| compound | symmetry | system | functional | remark | result |
|---|---|---|---|---|---|
| C11H8BrN3O | P-1 | at 1 GPa | LDA | doubtful | hole mass (harmonic mean over directions) 2.177 m_e |
| Ag2HgSnSe2Te2 | #5 | - | PBEsol | - | energy of formation -0.15 eV/atom |
| Y2FeMoCSi2 | #8 | - | HSE06 | - | calculated band gap 0.00 eV |
| Ni2Se3 | #166 | - | vdW-DF-cx | - | calculated band gap 0.00 eV |
| Cd5HgS5Te | P3m1 | - | PBEsol | - | bulk modulus 56 GPa |
| Mg2RuH6 | #225 | [111] axis strained by +2%, remaining dimensions unchanged | r2SCAN | - | energy relative to the unstrained cell 1.288 meV/atom; uniaxial stress, positive in tension 2.926 GPa |
| Ag9Au | #83 | - | SevenNet-0 (machine-learned potential) | without LO-TO splitting | top optical phonon 144 cm-1 |
| Cr2MoZn12 | #87 | constrained to the Cr2MoAu12 lattice | MVS | - | net moment 0.62 μB/atom |
| Ta5VCo10 | #71 | biaxially strained by +1.5% in the (001) plane | PBEsol | - | net moment 0.10 μB/atom |
| Nb5Si3 | I4/mcm | at 4 GPa | PBEsol+DMFT | - | largest lasting moment of a d shell in the paramagnet 0.070 μB; largest instantaneous moment of a d shell 1.721 μB; mass enhancement of the quasiparticles 1.092 |
| Sr2ZrSnO6 | #14 | - | PBEsol | - | volume 13.4 Å³/atom |
| URh2Si2 | #139 | - | HSE06 | - | energy of formation -1.24 eV/atom |